Computed values

| compound | symmetry | system | theory | remark | result |
|---|---|---|---|---|---|
| orthorhombic Ir5Nb2Ta2 | Immm, orthorhombic | - | rVV10 | doubtful: the cells may differ in a second way, such as a distortion that only some of them made, so their differences needn't come from the stated change | electronic density of states near the Fermi level (within about 0.4 eV) 0.606 states/eV per atom |
| triclinic Ag3As2O8 | P-1, triclinic | V_O× (site 4 of 4), 26-atom cell | PBEsol+D3(BJ) | - | electronic density of states near the Fermi level (within about 0.4 eV) 0.322 states/eV per atom |
| triclinic In4Pd5Pt4 | P-1, triclinic | - | DFT-HSE06 | - | electronic density of states near the Fermi level (within about 0.4 eV) 0.320 states/eV per atom |
| monoclinic Nb2S8SnTi | C2, monoclinic | Ag_Sn, 1 in 4 | HSE06+D3(BJ) | doubtful: the cells may differ in a second way, such as a distortion that only some of them made, so their differences needn't come from the stated change | electronic density of states near the Fermi level (within about 0.4 eV) 0.204 states/eV per atom |
| monoclinic MnSb5Zr10 | C2, monoclinic | V_Sb× (next to 10 Zr), 32-atom cell | DFT-HSE06 | - | electronic density of states near the Fermi level (within about 0.4 eV) 0.622 states/eV per atom; spin polarization near the Fermi level 1.78 %; total spin moment ms of the cell 5.979 μ_B; largest local magnetic moment (spin contribution) 4.157 μ_B |
| monoclinic Cu6NiPt | C2/m, monoclinic | - | HISS | - | electronic density of states near the Fermi level (within about 0.4 eV) 0.233 states/eV per atom |
| tetragonal La5PSe4 | I4/mmm, tetragonal | V_La× (next to 1 P and 5 Se), 30-atom cell | r²SCAN+D3(BJ)-ATM | - | electronic density of states near the Fermi level (within about 0.4 eV) 0.446 states/eV per atom |
| hcp silver | - | Fe_Ag, 1 in 36 | HISS | - | electronic density of states near the Fermi level (within about 0.4 eV) 0.219 states/eV per atom; spin polarization near the Fermi level -2.25 %; largest local magnetic moment (spin contribution) 3.805 μ_B |
| monoclinic AuCoIr10 | C2/m, monoclinic | - | OFR2 | - | electronic density of states near the Fermi level (within about 0.4 eV) 1.204 states/eV per atom |
| orthorhombic B2CaRh2 | Fddd, orthorhombic | V_Ca×, 30-atom cell | DFT-PBEsol | - | electronic density of states near the Fermi level (within about 0.4 eV) 0.219 states/eV per atom |
| tetragonal ordered W0.2Mo0.8Rh | P4/mmm, tetragonal | - | optB86b-vdW | - | electronic density of states near the Fermi level (within about 0.4 eV) 0.657 states/eV per atom |
| Ag2GeSSe2 | Cmc21 | In substituting for Ge, 1 in 6 | DFT-PBEsol | - | electronic density of states near the Fermi level (within about 0.4 eV) 0.317 states/eV per atom |